We ran PET-OMat-S (machine-learned potential) on AcRuCoO6 (space group P312) and found that its minimum optical phonon frequency ω_min at the Γ point (imaginary modes negative) is 81.49 cm^-1. We ran GGA-PBEsol on LaLu2NbO7 (space group Cmcm) and found that its orientationally averaged effective hole mass (harmonic average) is 1.780 m₀. When AgScSe2 (space group P-3m1) ((10-10) in-plane biaxial strain of +0.75%) is calculated with HSE06 (remark: doubtful), the conduction-band effective mass is 0.59 m₀. We ran r²SCAN on Al5GaN2P4 (space group Cm) and found that its mean atomic volume is 17 A^3/atom. When Al5CoRh (space group R3m) is calculated with r²SCAN, the ρ is 4.918 g/cm3, the mean nearest-neighbor separation is 2.539 Å, the unit-cell edge length a is 2.827 Å, the lattice constant c is 43.43 Å and the ⟨d⟩ from the Rh site to its 12 NNs is 2.685 Å. When Ag2GeHgSe2Te2 (space group Fmm2) is calculated with r²SCAN, the mean atomic volume is 29 A^3/atom. When Co2FeGa2Ir2Mn (space group P-4m2) is calculated with r²SCAN, the net magnetic moment μ is 1.2 μ_B/atom. When NbPd (space group P4/nmm) is calculated with PET-MAD-S 1.6 (machine-learned potential), the minimum optical phonon frequency ω_min at the Γ point (imaginary modes negative) is 130.5 cm^-1. When Ga2MgS2Se2 (space group P1) is calculated with LC-ωPBE, the calculated minimum vertical band gap is 8.355 eV, the Voigt–Reuss–Hill shear modulus is 24.10 GPa, the E_Hill is 61.22 GPa, the Poisson's ratio from the Hill-averaged bulk and shear moduli is 0.270, the longitudinal acoustic velocity (polycrystalline average) is 4.412 km s⁻¹ and the polycrystalline transverse sound velocity is 2.476 km s⁻¹. We ran GGA-PBEsol on C2Ge2Ta3Ti (space group P3m1) and found that its minimum optical phonon frequency ω_min at the Γ point (imaginary modes negative) is 77.14 cm^-1. When BaCoH6Li (space group F-43m) is calculated with HSE06, the calculated VBM–CBM gap is 4.4 eV. When ordered Sr0.8Ca0.2O (space group I4/m) is calculated with rigid-ion Morse (force field), the Voigt–Reuss–Hill shear modulus is 44.97 GPa, the E_Hill is 114.1 GPa, the elastic stiffness coefficient c11 is 167.7 GPa, the elastic stiffness coefficient c12 is 48.19 GPa, the elastic stiffness coefficient c13 is 31.18 GPa and the elastic stiffness coefficient c33 is 182.5 GPa.